DFT results

* Sn₆Te₃SeS₄ (space group P1): r2SCAN theoretical band gap 0.00 eV
* Rh₂Pd (space group P3̄m1), (0001) slab, 19.8 Å thick film: HSE06 theoretical band gap 0.00 eV
* BeHgS₂ (space group Pna2₁), (1 0 0) slab, 16.0 Å thick film: HSE12s theoretical band gap 2.76 eV
* HfZr₄N (space group P1̄), (1 1 0) slab, 3.7 Å thick film: HSE03 theoretical band gap 0.00 eV
* IrRhCo₂ (space group I4̄m2), (1 0 0) slab, 5.4 Å thick film: HSEsol theoretical band gap 0.00 eV
* TlKS (space group Pnma): HSE06 theoretical band gap 1.96 eV
* Cs₄N₆BrCl (space group Cmmm): M06-SX theoretical band gap 5.32 eV
* Ta₅Ru (space group P4/mmm): BLYP theoretical band gap 0.00 eV